When an H atom (of a hydroxyl; nearest O at 0.979 and 2.13 Å; its O has In at 2.16 Å (which has 6 O), In at 2.30 Å (5 O), In at 2.37 Å (6 O)) at interstitial H (charge +1; as a hydroxyl; nearest metals In at 2.5 Å, In at 2.5 Å, In at 2.6 Å, In at 3.1 Å and Ga at 3.3 Å) in amorphous 3:2:1 indium-gallium-zinc oxide is calculated with r2SCAN meta-GGA (remark: such values missed their lab check, which had only other elements; a learned potential made the glass), the ²H NMR quadrupolar coupling parameter C_Q is 0.257 MHz and the ηQ is 0.06. We ran HSE06 on r2SCAN geometries on an H atom (of a hydroxyl; nearest O at 0.970 and 2.86 Å; its O has In at 2.17 Å (which has 5 O), In at 2.30 Å (5 O), In at 2.36 Å (5 O)) at two interstitial H from a split H2 (charge 0; as one H on metal and a hydroxyl; the metals nearest to either H are In at 1.8 Å, Zn at 2.3 Å, Zn at 2.4 Å, In at 2.8 Å and In at 2.8 Å) in non-crystalline In-Zn oxide of metal composition In:Zn = 5:1 (remark: such values missed their lab check, which had only other elements; a learned potential made the glass) and found that its ²H NMR quadrupolar coupling parameter C_Q is 0.291 MHz and its ηQ is 0.00. We ran r2SCAN meta-GGA on an H atom (neighbours In at 1.90 Å (which has 4 O), In at 2.04 Å (5 O); nearest O at 2.57 and 2.64 Å) at interstitial H (charge -1; as H on metal; nearest metals In at 1.9 Å, In at 2.0 Å, In at 2.8 Å, In at 3.0 Å and In at 3.3 Å) in glassy In2O3 (remark: such values missed their lab check, which had only other elements; a learned potential made the glass; usually not the lowest form at this charge) and found that its ²H NMR quadrupolar coupling parameter C_Q is 0.055 MHz and its ηQ is 0.14. When an H atom (neighbours In at 1.90 Å (which has 5 O), In at 1.93 Å (5 O); nearest O at 2.66 and 2.70 Å) at an O vacancy holding two H (charge 0; as two H on metals; the missing O was bonded to 2 In and 2 Zn; nearest metals In at 2.2 Å, In at 2.2 Å, Zn at 2.4 Å, Zn at 3.1 Å and Zn at 3.1 Å) in amorphous 2:1:3 indium-gallium-zinc oxide is calculated with r2SCAN meta-GGA (remark: such values missed their lab check, which had only other elements; a learned potential made the glass), the ²H NMR quadrupolar coupling parameter C_Q is 0.037 MHz and the ηQ is 0.74. We ran r2SCAN meta-GGA on an H atom (of a hydroxyl; nearest O at 0.992 and 1.73 Å; its O has Zn at 1.92 Å (which has 4 O), In at 2.46 Å (4 O), In at 2.59 Å (6 O)) at interstitial H (charge -1; as a hydroxyl; nearest metals Zn at 2.5 Å, In at 2.8 Å, In at 3.0 Å, In at 3.1 Å and Zn at 3.2 Å) in amorphous 2:1:2 indium-gallium-zinc oxide (remark: such values missed their lab check, which had only other elements; a learned potential made the glass; metals trap two of the electrons, and in HSE06 such forms are almost never as stable as charge +1) and found that its ²H NMR quadrupolar coupling parameter C_Q is 0.215 MHz and its ηQ is 0.05. When an H atom (neighbours Ga at 1.64 Å (which has 3 O), In at 2.30 Å (5 O); nearest O at 2.83 and 2.85 Å) at an O vacancy holding one H (charge +1; as H on metal; the missing O was bonded to 3 In and 1 Ga; nearest metals Ga at 1.9 Å, In at 2.3 Å, In at 2.5 Å, In at 2.8 Å and In at 3.5 Å) in amorphous In-Ga-Zn oxide (In:Ga:Zn = 10:1:1) is calculated with HSE06 on r2SCAN geometries (remark: such values missed their lab check, which had only other elements; a learned potential made the glass), the ²H NMR quadrupolar coupling parameter C_Q is 0.059 MHz and the ηQ is 0.17. When an H atom (neighbours In at 1.88 Å (which has 4 O), In at 1.95 Å (5 O); nearest O at 2.62 and 2.66 Å) at an O vacancy holding one H (charge +1; as H on metal; the missing O was bonded to 3 In; nearest metals In at 2.1 Å, In at 2.2 Å, In at 2.5 Å, Zn at 3.1 Å and Zn at 3.1 Å) in amorphous In-Zn oxide (In:Zn = 2:1) is calculated with r2SCAN meta-GGA (remark: such values missed their lab check, which had only other elements; a learned potential made the glass), the ²H NMR quadrupolar coupling parameter C_Q is 0.039 MHz and the ηQ is 0.77. When an H atom (neighbours In at 1.87 Å (which has 5 O), In at 2.08 Å (6 O); nearest O at 2.58 and 2.59 Å) at interstitial H (charge -1; as H on metal; nearest metals In at 1.9 Å, In at 2.1 Å, Zn at 2.7 Å, Zn at 2.9 Å and In at 3.1 Å) in amorphous In-Ga-Zn oxide (In:Ga:Zn = 5:1:6) is calculated with HSE06 on r2SCAN geometries (remark: such values missed their lab check, which had only other elements; a learned potential made the glass; usually not the lowest form at this charge), the ²H NMR quadrupolar coupling parameter C_Q is 0.054 MHz and the ηQ is 0.09.